DFT results

zinc-blende ZnS(110), with one H2S for each top Zn, a third of them split into SH and H, surface S atom (bonded to H and Zn, and to Hf of the adsorbate; 0.1 Å below the adsorbate-free surface's top heavy atom) beside the adsorbed product of the step S-H* + Hf(NMe2)4 → S-Hf(NMe2)3* + HNMe2, coverage 0.82 per nm² by r²SCAN ΔSCF on r²SCAN+rVV10 geometries (remark: its lab check passed, but had no case like this; the surface is metastable, as it has a lower form; the product may have lower forms) => S 2p3/2 XPS binding energy referred to the vacuum level of the surface before adsorption and calibrated to a single measured peak 167.19 eV, S 2p3/2 binding energy shift relative to the substrate peak 0.82 eV, initial-state contribution to the substrate-referenced sulfur 2p3/2 binding-energy shift 0.11 eV, final-state contribution to the S 2p3/2 core-level shift relative to the substrate peak 0.71 eV